Simulation summary

DFT-r2SCAN predicts that F12KRh3Tl2 (R-3m) has a valence-band hole effective mass within the ab plane of 6.0 m_e and a hole eff. mass (c direction) of 36 m_e.
DFT-r2SCAN gives Pd6SbZn5 (Cmmm) an average Bader volume per Pd atom of 16.8 Å3, an average Bader volume per Zn atom of 11.5 Å3 and an average Bader volume per Sb atom of 18.4 Å3.